Calculated properties

formula; case; theory; remark; result
bare TiN(100); "reaction Ru(tmm)(CO)3 → Ru(tmm)(CO)2* + CO* (Ru(tmm)(CO)3 = tricarbonyl(trimethylenemethane)ruthenium) at a full inhibitor layer of N,N-dimethylaniline (bound by PhNMe2 → C8H10N* + ½ H2; 2.2 per nm²), less one molecule per cell,, 1.78 nm² cell, gas at 10 Pa"; transition-state theory on rev-vdW-DF2//r2SCAN+rVV10; "not checked against measurements; its electronic state is in doubt; with estimated vibrations"; "Arrhenius activation energy of the surface reaction starting from the adsorbed state at 250 °C 0.49 eV; base-10 logarithm of the unimolecular rate constant from the adsorbed state in s⁻¹ at 250 °C 8.3; log10(k_rev/s⁻¹) at 250 °C 9.9; log10 of the site-normalized forward reaction rate in s⁻¹ at 250 °C, treating the reaction as irreversible 1.0"
amorphous HfO2 surface with an OH density of 6.7 nm⁻²; "reaction O-H* + Hf(NMe2)4 → O-Hf(NMe2)3* + HNMe2 (Hf(NMe2)4 = tetrakis(dimethylamido)hafnium) at a full inhibitor layer of pivalic acid (bound by tBuCOOH + OH* → C5H9O2* + H2O; 3.3 per nm²), 1.19 nm² surface unit cell, gas-phase pressure of 10 Pa"; transition-state theory on r2SCAN+rVV10; "not checked against measurements; a surface atom is drawn up, over an unknown barrier; an unconfirmed saddle; one patch of a glass that a learned potential made; with estimated vibrations"; "Arrhenius activation energy of the surface reaction starting from the adsorbed state at 250 °C 2.51 eV; log10(A / s⁻¹) for the reaction from the adsorbed state at 250 °C 9.9; base-10 logarithm of the unimolecular rate constant from the adsorbed state in s⁻¹ at 250 °C -14.3; log10(k_rev/s⁻¹) at 250 °C 7.2; log10 of the reactive sticking coefficient at 250 °C -28.4"
amorphous Al2O3 surface with an OH density of 7.2 nm⁻²; "reaction [C6H4N3]* + Mo(CO)6 → [C6H4N3]Mo(CO)5* + CO at a full inhibitor layer of benzotriazole (bound by benzotriazole + OH* → C6H4N3* + H2O; 3.6 per nm²), less one molecule per cell,, 1.11 nm² surface unit cell, gas-phase pressure of 10 Pa"; transition-state theory on ωB97M-V//r2SCAN+rVV10; "not checked against measurements; an unconfirmed saddle; one patch of a glass that a learned potential made; the slab has a lower form; with estimated vibrations"; "Arrhenius activation energy of the surface reaction starting from the adsorbed state at 250 °C 1.34 eV; base-10 logarithm of the unimolecular rate constant from the adsorbed state in s⁻¹ at 250 °C -0.6; log10(k_rev/s⁻¹) at 250 °C 3.3; log10 of the reactive sticking coefficient at 250 °C -10.7"
methylated amorphous SiO2 with 2.8 × 10¹⁴ Si-CH3/cm² and 1.4 × 10¹⁴ OH/cm² (SiOCH model); reaction O-H* + Hf(MeCp)2Me(OMe) → O-Hf(MeCp)2Me* + MeOH (Hf(MeCp)2Me(OMe) = methoxo(methyl)bis(methylcyclopentadienyl)hafnium), 1.45 nm² surface unit cell, gas-phase pressure of 10 Pa; transition-state theory on r2SCAN+rVV10; "this method missed its lab check on sticking probabilities; one patch of a glass that a learned potential made; the slab may have a lower form"; "Arrhenius activation energy of the surface reaction starting from the adsorbed state at 250 °C 0.49 eV; log10(A / s⁻¹) for the reaction from the adsorbed state at 250 °C 12.1; base-10 logarithm of the unimolecular rate constant from the adsorbed state in s⁻¹ at 250 °C 7.4; log10(k_rev/s⁻¹) at 250 °C 11.7; log10 of the reactive sticking coefficient at 250 °C -3.6"